## Cu2MnSiS4 (space group I-42m), In dopant on a Si site (In_{Si}), substituted fraction x = 1/5
DFT (PBEsol) results
M_tot per cell: 24 μ_B
max. atomic spin moment m_s: 4.096 μ_B

## M'-type yttrium orthotantalate, Bi dopant on a Ta site (Bi_{Ta}), substituted fraction x = 1/4
DFT (LDA) results
remark: doubtful: it includes the strain energy of another functional's geometry
substitution energy: 7.7 eV

## Ba3SrMg2Si4O14 (space group Cm)
hybrid DFT (HSE06) results
energy of mixing ΔE_mix (reference states: Ba2MgSi2O7 and Sr2MgSi2O7, both in space group P-421m): 1.399 meV atom⁻¹

## Sr2SiS4 (space group P2_1/m), I dopant on a S site (I_{S}) (site 2 of 3), substituted fraction x = 1/16
PBEsol+D3(BJ) results
M_tot per cell: 1 μ_B
max. atomic spin moment m_s: 0.202 μ_B

## In3GaAl2P6 (space group Cm)
hybrid DFT (HSE06) results
calculated largest E_g near the Fermi energy: 2.124 eV
calculated gap between the highest occupied and lowest unoccupied levels: 2.124 eV

## trizirconium tetranitride (11-20) (space group R-3m), thickness t = 5.1 Å
hybrid DFT (HSE06) results
IP: 3.6 eV

## LaPd8In2 (space group P-1)
AM05 results
density of states within about 0.4 eV of the Fermi energy: 0.430 states/eV per atom

## BaCaZn2Ge2 (space group P-3m1), neutral Ca-on-Ba antisite defect (Ca_{Ba}), 24-atom cell, chemical potentials of the pure elements
DFT (r2SCAN) results
energy of formation: 0.2 eV

## Ca2Ni4InSi3 (space group P-4m2), neutral Ca vacancy (V_{Ca}), 30-site supercell
DFT (r2SCAN) results
density of states within about 0.4 eV of the Fermi energy: 0.562 states/eV per atom

## Mo2Rh2Pt5 (space group C2/m), (100) surface, 4.1 Å film
r2SCAN+SOC results
work function Φ: 5.1 eV

## Ti2Ta2Ge3Si5 (space group C2), neutral Si vacancy (next to 1 Ge, 4 Si, 3 Ta and 2 Ti), 24-atom cell, from the pure elements
MS1 results
remark: doubtful: it includes the strain energy of another functional's geometry
energy of formation: 1.8 eV

## RhPSe (space group P213)
HSE12 results
calculated smallest valence-to-conduction band gap at the same k-point: 2.401 eV

## Y2GeCl2 (space group R-3m)
DFT (LDA) results
remark: doubtful: it includes the strain energy of another functional's geometry
E_f: -1.8 eV atom⁻¹

## Ba2ZnIn (110) (space group Fm-3m), thickness t = 5.8 Å
hybrid DFT (HSE06) results
density of states within about 0.2 eV of the Fermi energy: 1.035 states/eV per atom

## Ru3Sn7 (space group Im-3m), Ag dopant on a Sn site (Ag_{Sn}) (7-fold site), substituted fraction x = 1/28
DFT (r2SCAN) results
remark: doubtful
substitution energy: 1.7 eV

## La2PtPd5 (space group Pbam), neutral La-on-Pd antisite (site 3 of 3), 32-atom cell
rev-vdW-DF2 results
density of states within about 0.4 eV of the Fermi energy: 0.242 states/eV per atom

## Ga7AlN6P2 (space group Pm)
DFT (r2SCAN) results
cell length a: 5.456 Å
cell parameter along the b axis: 6.661 Å
c lattice constant: 5.827 Å

## CaMgScIn (space group F-43m)
r2SCAN+rVV10 results
density of states within about 0.4 eV of the Fermi energy: 0.606 states/eV per atom

## Nb4InSiC2 (space group P-6m2), neutral interstitial Nb (Nb_{i}), 32-atom cell, chemical potentials of the pure elements
DFT (r2SCAN) results
energy of formation: 1.6 eV

## In2Ga14AsP15 (space group Pm)
hybrid DFT (HSE06) results
cell length a: 7.831 Å
cell parameter along the b axis: 7.831 Å
c lattice constant: 11.06 Å

## Nb2CuZn3 (space group P63/mmc)
r2SCAN+rVV10 results
mean atomic volume: 14 Å³/atom

## Li7TaO6 (space group R3), Cu substituting for Li (site 1 of 3), 1 in 28
r2SCAN+rVV10 results
substitution energy: 3.8 eV

## Zr2CoGa3, (10-10) film, about 9 Å thick (on the ordered crystal's own axes), with Si for the outermost Ga
DFT (PBEsol) results
calculated energy gap: 0.0 eV

## InGa2AlAs4 (space group Pmm2), Cd dopant on an In site (Cd_{In}), substituted fraction x = 1/4
DD-RSH-CAM results
calculated gap between the highest occupied and lowest unoccupied levels: 0.000 eV